Crystal	Symmetry	Case	Method	Total magnetic moment change ΔM upon vacancy formation [μB]
BiGeTe₃	R3̄, No. 148	neutral Bi vacancy (VBi)	r²SCAN+rVV10	0.00
GeHg₂Se₄	I4̄, No. 82	neutral Se vacancy (VSe)	r²SCANh	0.00
AsK₃Se₄	Pnma, No. 62	neutral Se vacancy (VSe)	r2SCAN	0.00
calcite-type titanium borate	-	neutral O vacancy (VO)	r2SCAN	0.00
beta-bismuth tetratitanate	-	neutral O vacancy (VO)	r2SCAN	0.00
IrO₅V	C2/c, No. 15	neutral O vacancy (Vac_{O})	r2SCAN	0.09
Ag₂Al₃Sr	P6/mmm, No. 191	neutral Al vacancy (VAl)	r2SCAN	0.00
fergusonite gadolinium tantalate	C2/c, No. 15	neutral Ta vacancy (VTa)	r2SCAN	1
D023 MnPd₃	I4/mmm, No. 139	neutral Mn vacancy (VMn)	r2SCAN	3.9
defect chalcopyrite zinc aluminum telluride	-	neutral Al vacancy (VAl)	r²SCAN+rVV10	1
Cd₂MgTe₃	Cc, No. 9	neutral Te vacancy (VTe)	r²SCANh	0.00
Cu₄Pd	P4₂/m, No. 84	neutral Pd vacancy (VPd)	r2SCAN	0.00